Computed values

At the PET-MAD-S 1.6 (machine-learned potential) level, Sr$_2$SiO$_4$ (distrontium silicate) (Fddd, No. 70) shows a G$_{Hill}$ of 33.72 GPa, a polycrystalline Young's modulus (Hill) of 90.20 GPa, a Poisson's ratio (Hill) of 0.337, a speed of sound (longitudinal, polycrystalline) of 5.720 km s⁻¹, a polycrystalline transverse sound velocity of 2.834 km s⁻¹ and a θ$_D$ from the mean sound velocity of 383.1 K.